Ti(CH3)2Cp2 adsorbed on N/Ti-terminated TiN(100) / r²SCAN+rVV10//rev-vdW-DF2 (remark: the same calculation in rev-vdW-DF2 missed its lab check on binding energies) / free energy of adsorption with harmonic vibrational contributions at 200 °C and 10 Pa: 0.25 eV / free energy of adsorption with harmonic vibrational contributions at 300 °C and 10 Pa: 0.52 eV / free energy of adsorption with harmonic vibrational contributions at 400 °C and 10 Pa: 0.78 eV
amorphous In-Ga-Zn oxide (In:Ga:Zn = 1:4:1), O atom (bonded to 1 In, 1 Ga and 1 Zn; 2.71 Å from the defect) at an O vacancy holding one H (charge -1; as H on metal; the missing O was bonded to 2 Ga and 1 Zn; nearest metals Ga at 1.5 Å, Ga at 1.5 Å, Zn at 2.1 Å, Zn at 3.5 Å and Zn at 3.6 Å) / r2SCAN (remark: not checked against measurements; a learned potential made the glass; metals trap two of the electrons, and in HSE06 such forms are almost never as stable as charge +1; without the cell's charged background, about 0.2 eV higher per unit of positive charge; with the core hole its sign may differ) / initial-state oxygen 1s core-electron binding energy minus its mean value in the film without defects: -0.60 eV / initial-state O 1s core-level shift (CLS) from the same atom's binding energy in the pristine structure: 0.17 eV
bare tetragonal SrTiO3(001), TiO2-ended, ordered monolayer of the thiol C6H6S (R-SH → RS* + H*, R = phenyl, H* on a surface anion) / rev-vdW-DF2 (remark: not checked against measurements; a small difference, which magnifies errors; at one density or more, not every molecule is bonded to the surface; at one density or more, protons moved, so the layer isn't quite the equation's product) / ΔE_rxn per additional molecule for a coverage change from 3.30 to 4.95 nm⁻² (exothermic if negative): -0.7 eV
an O vacancy holding one H in amorphous In-Ga-Sn oxide (In:Ga:Sn = 4:1:1), Fermi level at the conduction band minimum, against ½O2 and ½H2 / HISS (remark: a learned potential made the glass; not checked against measurements) / formation energy standard deviation among defect sites, charge +1: 0.41 eV
unpassivated (110) face of rutile-structured SnO2, ordered monolayer of the amine C10H6F17N (R-NH2 → RNH2*, R = 1H,1H,2H,2H-perfluorodecyl), 2.33 molecules per nm², 1 per cell / rev-vdW-DF2 (remark: not checked against measurements; sensitive to the slab's thickness) / ΔE_rxn per molecule (vs uncoated surface + gas, negative if favourable): -2.59 eV / reaction energy per unit area relative to the uncoated surface and gas-phase molecules (negative = favorable): -6.0 eV/nm²
single O2 molecule on suspended graphene with a two-atom vacancy surrounded by 4 O dopants substituting the rim carbons / HSE06-D3(BJ) on r²SCAN+rVV10 geometries (remark: r2SCAN+rVV10 missed its lab check on the few such cases measured) / adsorption energy at the physisorption minimum (negative for binding): -0.072 eV
amorphous In-Zn oxide (In:Zn = 5:1), O atom (neighbours In at 2.08 Å (which has 5 O), In at 2.14 Å (6 O), In at 2.21 Å (6 O), In at 2.30 Å (6 O)), defect-free, quenched sample 5, 1 eV broadening, energy scale calibrated to ZnO's measured peak / r²SCAN with a full core hole (remark: not checked against measurements; a learned potential made the glass) / O K-edge XAS peak cross-section (1st of 3 peaks): 1.19 Mb / σ_peak (O K-edge, 2nd of 3 peaks): 0.68 Mb / absolute height of the 3rd of 3 oxygen K-edge absorption peaks: 0.66 Mb
reaction Ru(cymene)(tmm)* → Ru(tmm)* + cymene* on Ru(0001) precovered with 3.8 NH per nm², 1.59 nm² cell, cymene: p-cymene, tmm: trimethylenemethane / optB88-vdW//rev-vdW-DF2 (remark: the same calculation in rev-vdW-DF2 missed its lab check on clean surfaces' barriers; the path may rise further; only an estimate, as no saddle converged) / Ea from the adsorbed reactant: 1.18 eV
otherwise bare Si(001)-(2×1) strained −1.5% in plane, reaction SiH2Cl* → SiH2* + Cl* (decomposition of an adsorbed fragment; the group's Cl moves to a surface Si atom that is three or more bonds from its site, and its Si atom bonds to a surface Si atom that is two bonds from its site) at the two atoms of one dimer (Si-SiH2Cl and Si-Cl), 2.29 nm² cell / r²SCAN+rVV10 (remark: not checked against measurements; a state with two lone dangling bonds may have a lower, spin-polarized form; the reference surface relaxed to a lower form) / ΔE_rxn: -0.57 eV
w-AlN, substitutional Cr impurity at the Al site (Cr_{Al}), charge +1, spin 1, about C3v symmetry, nucleus: N with 1 Cr at 1.89 Å and 3 Al at 1.93 Å, 1.89 Å from the atom with the most spin / HSE06 / ¹⁴N principal hyperfine coupling constant (smallest in magnitude): -2.60 MHz / intermediate-magnitude principal value of the ¹⁴N hyperfine tensor: -2.60 MHz / largest-magnitude principal component of the nitrogen-14 hyperfine interaction: -6.21 MHz / core polarisation term of the ¹⁴N isotropic HFCC: 0.48 MHz
a-InZnO (In:Zn = 1:1), O atom (bonded to 3 In and 1 Zn; 3.34 Å from the defect) at interstitial H (charge -1; as a hydroxyl; nearest metals Zn at 2.4 Å, Zn at 2.5 Å, Zn at 2.6 Å, Zn at 2.8 Å and In at 3.3 Å) / r2SCAN (remark: not checked against measurements; a learned potential made the glass; it may ionize in a larger cell; metals trap two of the electrons, and in HSE06 such forms are almost never as stable as charge +1; without the cell's charged background, about 0.2 eV higher per unit of positive charge; with the core hole its sign may differ) / initial-state oxygen 1s core-electron binding energy minus its mean value in the film without defects: -0.20 eV / initial-state O 1s core-level shift (CLS) from the same atom's binding energy in the pristine structure: -0.11 eV
4H-CSi, vacancy–Al defect pair (V_{C}–Al_{Si}), on the hexagonal site of Si and the quasi-cubic site of C, net spin 0 μB at charge -1 and 1 μB at charge -2, in a metastable form at charge -1 / HSE06 (remark: the spin is unsure; a lower electronic state was found; such values missed their lab check) / luminescence band width at 0 K for capture of a hole by the defect with charge -2: 0.37 eV
a-InZnO (In:Zn = 1:2), O atom (bonded to 2 In and 2 Zn; 2.79 Å from the defect) at an O vacancy with two H 4.3 Å away (charge 0; as two H on metals; the missing O was bonded to 4 In; the metals nearest to the vacant site are In at 2.2 Å, In at 2.7 Å, In at 2.7 Å, In at 2.9 Å and Zn at 3.0 Å) / r2SCAN (remark: such values missed their lab check; a learned potential made the glass; includes a lasting rearrangement of the glass) / NQCC C_Q for ¹⁷O: -1.68 MHz / asymmetry parameter of the nuclear quadrupole interaction: 0.45
hydroxylated m-HfO2(001) surface with 7.6 nm⁻² of bridging OH, reaction O-H* + SiH(NMe2)3 → O-SiH(NMe2)2* + HNMe2 (first ligand exchange), 1.06 nm² cell / r²SCAN+rVV10 / vacuum-aligned highest occupied eigenvalue of the slab in the final state without any gas-phase product: -5.43 eV / position of the reacted slab's lowest empty electronic state relative to E_vac after release of any product gas: -1.58 eV / Δμ⊥ per cell after the step vs. the surface before it (positive outward, any gas product removed): 0.43 e Å
amorphous multicomponent oxide with In, Ga and Zn cations in a mole ratio of 3:1:1, In atom (bonded to 6 O; 2.60 Å from the defect) at interstitial H (charge +1; as a hydroxyl; nearest metals In at 2.6 Å, Ga at 2.7 Å, In at 2.7 Å, In at 2.9 Å and In at 3.0 Å) / r2SCAN (remark: such values missed their lab check, which had only other elements; a learned potential made the glass) / quadrupole coupling constant C_Q of ¹¹⁵In: -180 MHz / asymmetry parameter of the nuclear quadrupole interaction: 0.72
tetragonal GeO2, substitutional Sn impurity at the Ge site (Sn_{Ge}) / DD-RSH-CAM (remark: this charge state isn't settled) / shortest Sn–O bond length, q = +2: 1.90 Å / Sn displacement from the ideal lattice site, charge state +2: 0.33 Å